Q: What does GW (G₀W₀@r2SCAN) give for Cs$_3$TlF$_4$ (space group R3m) (+2% isotropic strain within the (0001) plane)?
A: The calculated band gap is 6.7 eV.

Q: What does HSE give for CdZn$_2$Se$_3$ (space group P3m1)?
A: The calculated band gap is 1.8 eV.